{"formula": "Na2Tl3PuO6", "sg": "C2/m", "xc": "r2SCAN+U", "total magnetic moment per atom [μB/atom]": 0.00}